First-principles data

Compound, Symmetry, Functional, Atomic volume [Å3/atom]
cubic Ga₃GeO₆, Ia3̄, r2SCAN, 10.4
cubic Ca₃LaO₄, I4₁32, r2SCAN, 14.7
tetragonal CaZnAlSbO₆, P4₂/n, r2SCAN, 10.4
orthorhombic BaSrZr₂SeS₅, Pmc2₁, r²SCANh, 24.9